Task: estimate the PBE result for CdBeSi2P4 [I-4, #82].
Answer: volume per atom 19.2 Å3/atom